DFT results

Crystal  Symmetry  Functional  Remark  Result
TiPt₆Zn₅  #12  r2SCAN  -  ε2 at 0.5 eV excluding the intraband (Drude) term 73; ε2 at 0.75 eV excluding the intraband (Drude) term 53; ε2 at 1 eV excluding the intraband (Drude) term 33; ε2 at 1.25 eV excluding the intraband (Drude) term 29; ε2 at 1.5 eV excluding the intraband (Drude) term 25; ε2 at 2 eV excluding the intraband (Drude) term 24
Na₂Ni₂MnO₆  #12  r2SCAN  -  mean local plus induced spin moment per Ni atom 1.01 Bohr magnetons; mean local plus induced spin moment per Mn atom 2.91 Bohr magnetons
Y₃RhAg₂In₃  #189  r2SCAN  -  Re(ε) at 633 nm 0.76; Im(ε) at 633 nm 23
TiAt2Br  Amm2  r2SCAN+rVV10  -  electron effective mass mn* (density of states) 8.6 mₑ; 300 K effective density of conduction-band states NC 6.4e+20 cm^-3; energy difference between the first and second conduction bands 0.00 eV; effective hole mass 1.9 mₑ; hole density-of-states effective mass 4.8 mₑ; valence-band effective DOS at room temperature 2.7e+20 cm^-3
Na3PtRh3O8  R-3m  r2SCAN  -  nearest-neighbour Pt–O distance 2.04 Å; nearest-neighbour Rh–O distance 2.06 Å; nearest-neighbour Na–O distance 2.38 Å
V₂RhGa  #123  r2SCAN  With all its spins parallel, the crystal lies 33 meV per spin above this order in r2SCAN, which is far less than in the model. So its spins don't follow the model, and none of these values can be relied on  TMF 631 K; paramagnetic Curie temperature θp -642 K; spin-wave bandwidth 301 meV
Ti₃NbZn  #12  r2SCAN  -  logarithmic derivative of the magnetic moment with respect to volume 3.91; hydrostatic bulk modulus 108 GPa
CaLaAgSi₃  #69  r2SCAN  -  Ca 3d projected DOS at the Fermi level (states/eV per Ca atom) 0.37; La 5d projected DOS at the Fermi level (states/eV per La atom) 1.30; La 4f projected DOS at the Fermi level (states/eV per La atom) 0.073; Ag 4d projected DOS at the Fermi level (states/eV per Ag atom) 0.075; Si 3p projected DOS at the Fermi level (states/eV per Si atom) 0.24
Cu₅Se₂S₂  #8  r2SCAN  -  plasma frequency ωp 1.68 eV; square root of the mean-square Fermi velocity 1.71 ×10⁵ m/s; ρλ 32.7 ×10⁻¹⁶ Ω m²; lowest plasma frequency ωp 1.47 eV; largest principal plasma frequency 1.79 eV; ρ0λ along the best axis 28.9 ×10⁻¹⁶ Ω m²
YAl₂Sn  #123  r2SCAN  -  ε2 at 3 eV excluding the intraband (Drude) term 14; ε2 at 5 eV excluding the intraband (Drude) term 7.7
SrSeBr  #64  r2SCAN+rVV10  -  DOS at EF 0.17 per eV per atom
Y2CSe  R3m  r2SCAN  -  mean atomic volume 20 Å³/atom